DFT results

Formula & Symmetry & Case & Method & Result \\
\hline
wurtzite gallium nitride & - & potassium atom occupying a gallium lattice site, charge 0, spin 1, about Cs symmetry, nucleus: N with 4 Ga at 1.92 to 1.96 Å, 2.84 Å from the atom with the most spin, mean of 2 alike & DD-PBE0 on HSE06 geometries & a_iso(¹⁴N) 1.96 MHz; nitrogen-14 anisotropic hyperfine parameter (A∥ − a)/2 1.29 MHz; ¹⁴N quadrupole coupling constant e²qQ/h -0.18 MHz; ∫(ρ↑ − ρ↓) dV over the atom's Voronoi cell 0.044 electrons \\
h-boron nitride & No. 194 & beryllium–carbon defect pair (Be_B–C_N), at the measured lattice, charge +1, spin 1/2, about Cs symmetry, nucleus: N with 3 B at 1.44 to 1.45 Å, 2.49 Å from the atom with the most spin, mean of 2 alike & HSE06 & a_iso(¹⁴N) 4.01 MHz; nitrogen-14 anisotropic hyperfine parameter (A∥ − a)/2 2.07 MHz; ¹⁴N quadrupole coupling constant e²qQ/h 0.25 MHz; nuclear quadrupole coupling asymmetry η 0.57; ∫(ρ↑ − ρ↓) dV over the atom's Voronoi cell 0.037 electrons; Ns↑ − Ns↓ in the atom's PAW sphere 0.002 electrons \\